DFT results

Within r²SCAN, CaY2Au2AgIn3 [Imm2] is found to have a density of 8.519 g/cm³, a mean distance to the nearest neighbour of 2.929 Å, a lattice constant a of 7.802 Å, a lattice constant b of 13.56 Å and a lattice constant c of 7.844 Å. C10Br8N2 [P21/c] was studied in r2SCAN+D3(BJ), where its density equals 3.146 g/cm³, its mean distance to the nearest neighbour equals 1.583 Å, its lattice constant a equals 6.068 Å, its lattice constant b equals 10.69 Å, its lattice constant c equals 12.84 Å and its β of the conventional cell equals 92.88 °. Within r²SCAN, GeIn2S2Te2 [Pmm2] (at 0.5 GPa) is found to have a density of 5.649 g/cm³, a mean distance to the nearest neighbour of 2.571 Å and a mean distance from the In site to its first shell of neighbours of 2.867 Å. Ta2MoSe2Te4 [P3m1] was studied in r2SCAN+rVV10, where its density equals 8.027 g/cm³, its mean distance to the nearest neighbour equals 2.714 Å, its lattice constant a equals 3.557 Å, its lattice constant c equals 21.26 Å and its mean distance from the Ta site to its 6 nearest neighbours equals 2.775 Å. Within r²SCAN, VNi5 [F-43m] is found to have a density of 8.629 g/cm³, a mean distance to the nearest neighbour of 2.399 Å, a lattice constant a of 6.424 Å and a mean distance from the V site to its 16 nearest neighbours of 2.693 Å. NiIr2Si2 [P-3m1] was studied in PBEsol, where its density equals 12.45 g/cm³, its mean distance to the nearest neighbour equals 2.380 Å, its lattice constant a equals 3.924 Å, its lattice constant c equals 4.994 Å and its mean distance from the Ni site to its 6 nearest neighbours equals 2.443 Å. Within r²SCAN, LuCuO3 [Pm-3m] is found to have a density of 9.186 g/cm³, a mean distance to the nearest neighbour of 2.018 Å, a lattice constant a of 3.728 Å and a mean distance from the Lu site to its 12 nearest neighbours of 2.636 Å. BaSrZnBi2 [Cmc21] was studied in r²SCAN, where its density equals 6.569 g/cm³, its mean distance to the nearest neighbour equals 3.104 Å, its lattice constant a equals 4.852 Å, its lattice constant b equals 18.54 Å, its lattice constant c equals 7.960 Å and its mean distance from the Sr site to its 7 nearest neighbours equals 3.366 Å.